Calculated properties

At the RPBE//rev-vdW-DF2 level, RhCl(PF₃)₂(a) → RhCl(PF₃)(a) + PF₃(a) on hydrogen-precovered rhodium (111) at 12.7 H nm⁻² (cell cross-section 1.57 nm^2) (remark: the barrier may be too high, as the path starts above the reactants' lowest state) shows an intrinsic activation energy of the surface step, from the adsorbed reactant of 0.87 eV, an E$_{TS}$ relative to the gas-phase reactant of -0.30 eV and a transition-state energy relative to that on the clean surface, both referenced to the gas phase of 1.10 eV.